| Formula | Space group | System | Functional | Remark | Result |
|---|---|---|---|---|---|
| Zn2Cl3Br | P-6m2, No. 187 | - | PET-OMAD-S+D3(BJ) (machine-learned potential) | - | enthalpy of formation -0.9 eV/atom |
| AgHgPS3 | Cc, No. 9 | - | PBEsol | - | electron band mass 0.46 m₀ |
| GePbCSn | P3m1 | - | WC | - | density of electronic states g(E) within roughly 0.2 eV on either side of the Fermi level 0.294 states/eV per atom |
| Ca2MnGeO5 | Cm | - | r²SCAN | - | net magnetic moment μ 0.2 μB per atom |
| CuAuO2 | R-3m, No. 166 | under 8 GPa | PBE | - | lattice parameter along the a axis 2.970 angstrom; lattice parameter c 18.22 angstrom; density ρ 10.47 g/cm³; ⟨d_NN⟩ 2.002 angstrom; volume change -5.278 % |
| ZnB2ZrO6 | R-3 | - | PBE | - | calculated band gap E_g 4.0 eV |
| TiMoS4 | P-6m2, No. 187 | under 4 GPa | PBE+D3(BJ) | - | cell volume per atom 17 A^3/atom |
| ScAgO2 | P63/mmc | - | PBE | without LO-TO splitting | highest optical phonon frequency at Γ 641 1/cm |